Computed values

formula & symmetry & system & method & calculated bandgap [eV] & expt. \\
\hline
tetragonal Hf1 Ni2 Pt1 & P4/mmm & at the lattice parameters of HfPtPd2 & HSE12s & 0.00 & - \\
monoclinic ordered CuGa0.5Al0.5SSe & C2 & - & MN12-SX & 2.25 & - \\
trigonal Al1 B1 P2 & P3m1 & - & HSE06 hybrid DFT & 1.25 & - \\
monoclinic Se7 Si5 & C2/m & - & DFT-LDA & 0.00 & - \\
hexagonal B2 V1 & P63/mmc & - & DFT-LDA & 0.00 & B2 V1 (phase not stated): band gap = 0 eV (metallic, no gap) \\
tetragonal As1 K1 Na2 S4 & I-42m & - & r2SCAN meta-GGA & 2.35 & - \\
tetragonal ordered CaSe0.8Te0.2 & I4/m & under biaxial strain of -2% in the (001) plane & r2SCAN meta-GGA & 2.27 & - \\
BaMg2P2 & Fddd & - & HSE06 hybrid DFT & 1.61 & - \\
orthorhombic ordered Ga0.2Al0.8P & Imm2 & - & DFT (PBEsol) & 1.45 & - \\
rhombohedral Ni1 Si2 Sr1 & R3m & - & DFT (PBEsol) & 0.00 & - \\
tetragonal Cd5 In2 S8 & I-4m2 & - & optB86b-vdW & 1.10 & - \\
rhombohedral Bi1 Te2 Tl1 & R3m & - & RS-DDH+SOC & 0.23 & - \\
BaSrAl4S4Se4 & C222 & at 4 GPa & DD-RSH-CAM & 4.95 & - \\
NbW2AlN4 & P3m1 & - & PBEsol+DMFT & 0.00 & - \\
tetragonal Ga2 In1 Rh1 & I-4m2 & - & HISS & 0.00 & - \\
trigonal As2 F2 Hf1 O6 & P-3m1 & - & DFT-LDA & 3.80 & - \\